Formula, Symmetry, System, Method, Remark, Result
Cu4Pt3, No. 139, -, GGA-PBEsol, -, elastic stiffness coefficient c33 221.9 GPa; elastic stiffness coefficient c44 115.5 GPa; polycrystalline Poisson's ratio ν (Hill average) 0.345; aggregate compressional wave velocity VP 4.514 km/s; vt (polycrystal) 2.197 km/s; Debye temperature derived from elastic moduli 312.9 K
Al5CuNi4, No. 123, "(110) slab, thickness t = 8.2 Å", BEEF-vdW, doubtful, density of states within about 0.2 eV of the Fermi energy 0.447 states/eV per atom
CoTeO3, Pnma, -, r²SCAN, not the ground state, largest atomic spin magnetic moment 2.634 μ_B
PtNi3Pd8Co4, No. 160, -, PET-OMat-S (machine-learned potential), -, isotropic shear modulus μ (Hill approximation) 68.84 GPa; E_Hill 182.6 GPa; elastic stiffness coefficient c11 281.2 GPa; elastic stiffness coefficient c12 127.9 GPa; elastic stiffness coefficient c13 113.3 GPa; elastic stiffness coefficient c33 301.3 GPa
FeSO4 (iron(II) sulphate), No. 31, "(100) slab, thickness t = 8.9 Å", GAM, not the ground state, largest atomic spin magnetic moment 3.664 μ_B
Cu3Ti, No. 194, "(0001) slab, thickness t = 8.3 Å", v2-sregTM, -, workfunction 4.57 eV
InAl7N8, Pm, "C substituting for N (site 2 of 8), 1 in 16", GGA-PBEsol, "doubtful: the moment doesn't fit the electron count, so bands are partly filled on this k-mesh", net spin magnetization integrated over the cell 0.500 μ_B; largest atomic spin magnetic moment 0.240 μ_B
Bi4AuPd, No. 14, "(010) slab, thickness t = 13.6 Å", GGA-PBEsol, -, surface formation energy 0.45 J/m²